First-principles data

formula & system & theory & remark & ⟨dNN⟩ around Ti [Å] & Ti off-centering distance [Å] & spin magnetic moment per dopant atom [Bohr magnetons] & average first-shell distance around the replaced atom in the undoped lattice [Å] & mean normal strain (εxx + εyy + εzz)/3 on freeing the cell [%] & linear lattice strain per unit dopant concentration [Å³] \\
\hline
F-43m InAs containing 5.6×10²⁰ cm⁻³ of Ti_In defects (3.12% of In sites) & r2SCAN+rVV10 cell dimensions of the dopant-free crystal, periodic dopants in the neutral charge state, local point group -42m & r2SCAN & not checked against measurements; another form is close in energy, and other methods may prefer it & 2.532 & 0.00 & 0.93 & 2.634 & -0.104 & -1.87 \\